Calculations on Ba2YbCmO6 (space group Fm-3m) with DFT-r2SCAN yield a net moment of 4 μB per formula unit and a magnetisation of 0.29 T.
With DFT-r2SCAN, we obtain for Ti4C2PSe (space group P-6m2) a volume of 13.0 Å³/atom.